m-hafnia, lithium at an interstitial site, defect charge 0, electron spin 1/2, point symmetry ~C1 by DD-PBE0 on HSE06 geometries (remark: this charge is never the stable one) -> net spin on all the Hf atoms 0.63 electrons, net spin on all the Li atoms 0.01 electrons, net spin on all the O atoms 0.36 electrons
HZO (#7), substitutional lanthanum impurity at the zirconium site, polar orthorhombic polymorph, (001) planes occupied alternately by hafnium and zirconium, defect with net charge 0, electron spin 1/2 and symmetry close to C1 by PBEsol on HSE06 geometries (remark: a lower, rearranged state exists) -> net spin on all the Hf atoms 0.00 electrons, net spin on all the La atoms 0.04 electrons, net spin on all the O atoms 0.98 electrons, net spin on all the Zr atoms -0.01 electrons